Simulation summary

Task: estimate the GGA-PBEsol result for MgLa6Al (P4/mmm, #123).
Answer: N(E) within ~0.2 eV of EF 1.285 states/eV per atom, VRH shear modulus G 21.42 GPa, VRH Young's modulus 54.15 GPa, C11 60.23 GPa, C12 28.29 GPa and C13 27.01 GPa

Task: estimate the GGA-PBEsol result for Sn3Hf3N8 (Imm2) (on the lattice of Sn3Ge3N8).
Answer: electron effective mass m* 0.61 m0

Q: What does r²SCAN give for ordered Hf0.25Zr0.75Se2 (P1, #1)?
A: The orientationally averaged effective hole mass (harmonic average) is 0.366 m0.

Q: What does PET-OMat-S (machine-learned potential) give for Zr2TiNiSi4 (Pm) (-2% uniaxial strain along [010])?
A: The cell volume per atom is 15.5 Å^3/atom.

Task: estimate the GGA-PBE result for In3N2P (Cm, #8) (sheared by +5.4% between the [001] and [010] axes).
Answer: average nearest-neighbor distance 2.252 angstrom, shortest center-to-vertex distance in the P coordination polyhedron 2.457 angstrom and longest P–neighbour distance in the first coordination sphere 2.541 angstrom

Q: What does LDA give for a sheet of CdTeMoO6 (+3% uniaxial strain in its plane, at right angles to a shortest lattice vector)?
A: The theoretical band gap Eg is 3.15 eV.

Q: What does GGA-PBEsol give for TiWO5 (Amm2, #38)?
A: The crystallographic density Dx is 5.715 g/cm³, the average nearest-neighbor distance is 1.883 angstrom, the a is 3.761 angstrom, the b lattice parameter is 3.801 angstrom, the length of lattice vector c is 12.67 angstrom and the mean Ti-site bond distance (CN = 5) is 1.933 angstrom.

Q: What does GGA-PBEsol give for ordered Ga0.5Al0.5N (P3m1, #156) (ε_biax = +3% in the (0001) plane)?
A: The cell volume per atom is 11.4 Å^3/atom.

Task: estimate the rSCAN result for scandium aluminate (ScAlO3) (R3c, #161).
Answer: orientationally averaged effective hole mass (harmonic average) 1.129 m0

Task: estimate the GW (G₀W₀@PBE) result for Cu2InScO4 (P-3m1, #164).
Answer: theoretical band gap Eg 1.59 eV

Task: estimate the GGA-PBE result for NaBaIn2GaP4 (P-42m, #111) ([001] axis strained uniaxially by -1.5%).
Answer: strain energy Es 0.693 meV/atom and σ (uniaxial, tension positive) -0.478 GPa

When Si3N4 (P31c) is measured, a = 7.758, c = 5.623 Å (α, single crystal) and the density is 3.2 g/cm³ (α, 300 K).
Task: estimate the GGA-PBEsol result for alpha-silicon nitride (P31c, #159).
Answer: a 7.771 angstrom, length of lattice vector c 5.633 angstrom, crystallographic density Dx 3.163 g/cm³ and average nearest-neighbor distance 1.731 angstrom

Task: estimate the HSE result for a nanosheet of Bi3Sb3Se2STe6 (remark: doubtful).
Answer: electron affinity 4.85 eV

Task: estimate the GGA-PBEsol result for ordered AlP0.5As0.5 (R3m, #160).
Answer: orientationally averaged effective hole mass (harmonic average) 0.277 m0, VRH shear modulus G 42.50 GPa, VRH Young's modulus 108.2 GPa and energy relative to the Cc phase 3.76 meV/atom

Task: estimate the r²SCAN result for KSbO2 (R-3m).
Answer: lowest q = 0 optical phonon frequency ν_opt (minus sign if imaginary) -205.6 cm-1

Q: What does PBE+D3(BJ) give for VPtS4 (C2/m, #12)?
A: The theoretical band gap Eg is 0.00 eV.

Task: estimate the HSE result for Li2H2SbCl (Pm, #6).
Answer: theoretical band gap Eg 1.05 eV

Task: estimate the GGA-PBEsol result for MgCdNF (P3m1, #156) (external pressure of 3 GPa) (remark: without LO-TO splitting).
Answer: ω_max(Γ) 572 cm-1

Task: estimate the r²SCAN result for In4P2AsSb (Pm, #6).
Answer: lowest q = 0 optical phonon frequency ν_opt (minus sign if imaginary) 35.41 cm-1

Q: What does TPSS give for trichromium silicide (Cr3Si) (Pm-3n, #223)?
A: The N(E) within ~0.2 eV of EF is 0.701 states/eV per atom.

Q: What does GGA-PBEsol give for ordered Cd0.5Zn2.5As2 (P-42m, #111) (lattice parameters set to CdZn5P4 values) (remark: doubtful)?
A: The N(E) within ~0.2 eV of EF is 0.142 states/eV per atom.

Task: estimate the rigid-ion Morse (force field) result for MgZnSiO4 (I2_12_12_1, #24) (sheared by +1.5% between the [010] and [100] axes).
Answer: strain energy Es 0.547 meV/atom and shearing stress (τ) 1.012 GPa

Task: estimate the MACE-MPA-0+D3(BJ) (machine-learned potential) result for BaPbHfZrO6 (Pmmm, #47) (ε = +2% along [010], all other strain components zero).
Answer: strain energy Es 4.918 meV/atom and σ (uniaxial, tension positive) 5.267 GPa

Q: What does PBE0@PBE give for NaLaHf2O6 (Amm2, #38)?
A: The theoretical band gap Eg is 6.38 eV.

Task: estimate the GGA-PBEsol result for ordered Hf0.2Zr0.8O2 (R-3m, #166) (external pressure of 10 GPa).
Answer: electron effective mass m* 0.77 m0

Task: estimate the GFN1-xTB (tight binding) result for WSSe (P-3m1, #164).
Answer: cell volume per atom 17.9 Å^3/atom

Task: estimate the GGA-PBE result for Ni3Os (I4/mmm, #139).
Answer: lowest q = 0 optical phonon frequency ν_opt (minus sign if imaginary) 168.1 cm-1

Q: What does GGA-PBE give for RbZn2AsS (I-4m2, #119)?
A: The formation energy from the elements is -0.51 eV atom⁻¹.

Q: What does GGA-PBE give for TiGeO4 (Cmmm, #65)?
A: The bulk modulus B0 is 204 GPa.

Task: estimate the GGA-PBEsol result for zinc germanium nitride (ZnGeN2) (P3m1, #156) (ε_biax = +2.25% in the (0001) plane, all other strains zero).
Answer: lowest q = 0 optical phonon frequency ν_opt (minus sign if imaginary) 121.7 cm-1

Q: What does r²SCAN give for Na2TaNbO6 (R3, #146)?
A: The theoretical smallest direct gap is 3.264 eV.

Q: What does rVV10 give for GaGe2SbTe5 (P3m1, #156) (ε_biax = +1.5% in the (0001) plane)?
A: The strain energy Es is 2.437 meV/atom and the average in-plane normal stress (+ tensile, − compressive) is 0.914 GPa.